{"compound": "tetragonal Zn8SnMgO10", "space_group": "P-4", "method": "PBEsol", "mixing enthalpy with respect to I-4 MgZn4O5 and I-4 SnZn4O5 [meV/atom]": 0.740}